Simulation summary

According to r2SCAN+rVV10, BaSnF6 [R-3] has a bulk modulus of 50 GPa.